Simulation summary

MoOCl₄ adsorbate on a bare germanium (100) substrate, p(2×2) buckled-dimer surface, coverage 0.78 per nm², reacted: split into MoOCl3 (on Ge) and Cl (on Ge), 1 Mo-Cl bond opened; rev-vdW-DF2//r2SCAN+rVV10 (remark: the same calculation in r2SCAN+rVV10 missed its lab check; other products may be lower); reaction energy for chemisorption from the gas, with reaction at the surface (negative = exothermic): -2.59 eV
MoO2Cl2 adsorbed on GaN(0001), with H on three in four of the top Ga atoms, coverage 0.95 per nm², reacted: MoO2HCl2 (with H from the surface, on Ga and H); HSE06-D3//r2SCAN+rVV10 (remark: not checked against measurements; the slab has an unscreened polarization field; other products may be lower); reaction energy for chemisorption from the gas, with reaction at the surface (negative = exothermic): -2.72 eV
CoCp2 adsorbed on bare β-Ga2O3(010), coverage 0.73 per nm², reacted: split into CoC5H5 (on O) and C5H5 (on Ga), 5 Co-C bonds opened; rev-vdW-DF2//r2SCAN+rVV10 (remark: not checked against measurements; the surface is metastable, as it has a lower form; other products may be lower); reaction energy for chemisorption from the gas, with reaction at the surface (negative = exothermic): -1.90 eV
RuCp2 adsorbate on the bare Ru(101̄0) surface, coverage 1.09 per nm², reacted: split into RuC10H9 (on Ru) and H (on Ru), 4 Ru-C and 1 C-H bonds opened; vdW-DF2 (remark: the same calculation in r2SCAN+rVV10 missed its lab check; other products may be lower); reaction energy for chemisorption from the gas, with reaction at the surface (negative = exothermic): -2.21 eV